Task: estimate the r²SCAN+rVV10//rev-vdW-DF2 result for solid Lu(C2H12B2N)3(thf) (C2H12B2N has SMILES [BH3-][N+]([BH3-])(C)C) (molecular solid, P21/c, 4 f.u. per primitive cell) (remark: the same calculation in rev-vdW-DF2 missed its lab check on differences between like compounds; melting and decomposition are ignored).
Answer: log10 of the vapor pressure in Pa at 25 °C -8.6, log10 of the vapor pressure in Pa at 200 °C 1.1, log10 of the vapor pressure in Pa at 250 °C 2.7, log10 of the vapor pressure in Pa at 300 °C 4.0 and temperature giving 1 Torr saturation vapor pressure over the solid 504 K

Task: estimate the r²SCAN-D4//rev-vdW-DF2 result for crystalline CdBr2 (layered, space group P63mc, Z = 2 per primitive cell) (remark: the same calculation in rev-vdW-DF2 missed its lab check on differences between like compounds; melting and decomposition are ignored).
Answer: log10 of the vapor pressure in Pa at 25 °C -15.1, log10 of the vapor pressure in Pa at 350 °C -0.2, log10 of the vapor pressure in Pa at 400 °C 0.8, log10 of the vapor pressure in Pa at 450 °C 1.7 and temperature giving 1 Torr saturation vapor pressure over the solid 751 K